Within r²SCAN, the (10-10) surface of Li6AgZn [R-3m] (3.9 Å film) is found to have a density of states within about 0.2 eV of the Fermi level of 0.426 states/eV per atom. Within GGA-PBEsol, a (11-20) slab of intermetallic MnFePtNi [R3m] (4.0 Å film) (remark: not the ground state) is found to have a density of states within about 0.2 eV of the Fermi level of 1.218 states/eV per atom, a spin polarisation near the Fermi level of -36.42 % and a largest spin moment on one atom of 3.807 μB. Within GGA-PBE, a slab model of the (10-10) surface of intermetallic PtCuSn2 (about 11 Å thick) is found to have a density of states within about 0.2 eV of the Fermi level of 0.464 states/eV per atom. Within GGA-PBE, a slab model of the (100) surface of Ni2GeSi (about 9 Å thick, with V for the outermost Ge) is found to have a density of states within about 0.2 eV of the Fermi level of 0.701 states/eV per atom, a spin polarisation near the Fermi level of 49.93 % and a largest spin moment on one atom of 1.899 μB. Within GGA-PBEsol, the (110) surface of L10 FePt [P4/mmm] (5.7 Å film) is found to have a density of states within about 0.2 eV of the Fermi level of 1.014 states/eV per atom and a largest spin moment on one atom of 3.140 μB. Within GGA-PBEsol, a (11-20) slab of intermetallic AlWRu [P3m1] (5.7 Å film) is found to have a density of states within about 0.2 eV of the Fermi level of 0.809 states/eV per atom. Within GGA-PBE, a slab model of the (100) surface of WGeSi (about 8 Å thick, with Pd for the outermost Ge) is found to have a density of states within about 0.2 eV of the Fermi level of 0.722 states/eV per atom. the hafnium zirconium selenide HfZrSe6 [Pm] was studied in GGA-PBE, where its density of states within about 0.2 eV of the Fermi level equals 0.134 states/eV per atom.